cubic SiC (No. 216), Si_C at the C core of the Lomer edge dislocation, Burgers vector 1/2⟨110⟩, line along ⟨110⟩, glide plane (001), core structure: 5/7 ring, one defect per 12.3 Å of line / r2SCAN (remark: the crystal between the cell's cores is strongly sheared) / dNN(Si) at the dislocation core, q = 0: 2.19 angstrom / q_Löwdin(Si) at the dislocation core, defect charge q = 0: -0.13 e / lowest-energy site to core center distance (q = 0): 4.3 angstrom / Voronoi excess volume, before segregation, of its most favourable core site at charge 0: 10.1 %